{"compound": "Nb2Mn3Pt", "space_group": "R-3m, rhombohedral", "system": "silver incorporated on the platinum sublattice, substituted fraction x = 1/4", "method": "LDA", "remark": "doubtful: it includes the strain energy of another functional's geometry", "substitution energy [eV]": 2.36}
{"compound": "Sr4Zr4O11", "space_group": "P1, triclinic", "system": "tantalum incorporated on the zirconium sublattice (site 4 of 4), substituted fraction x = 1/8", "method": "BLYP", "remark": "doubtful: it includes the strain energy of another functional's geometry", "substitution energy [eV]": 2.38}